First-principles data

Crystal  Space group  Case  Method  Remark  Density of states N(E) averaged over approximately EF ± 0.4 eV [states/eV per atom]
Pt2NiSi4  R-3m  neutral Si vacancy (9-fold site), 28-atom cell  r2SCAN+SOC  -  0.338
Ba4ScPb3O12  No. 229  -  HLE17  -  0.718
Sn2GeSi9  No. 156  As_Ge center, 1 in every 4 substituted  r2SCAN+SOC  -  0.144
Mg2Ni3In  P63/mmc  -  DFT-r2SCAN  -  0.647
ScAg2In  No. 225  V_Ag^0 center, 64-atom supercell  DFT-r2SCAN  doubtful  0.438
Ba3Pt7Cu2  No. 166  -  DFT-PBEsol  -  0.446
Ti2Ni3Si4  P21/c  Hf substituting for Ti, 1 in 8  r2SCAN-L  -  0.460
Ir2CuZn  P4mm  -  DFT-r2SCAN  -  0.690
Ag2Cu  C2/m  Pd substituting for Ag (site 3 of 3), 1 in 24  SG4  -  0.303
SrLi2AlSe4  No. 23  -  DFT-PBEsol  -  0.693
Ni6AuCu2Sn3  I4/mmm  -  DFT (LDA)  -  0.559
AuTlSb  Pna21  -  DFT-r2SCAN  -  0.264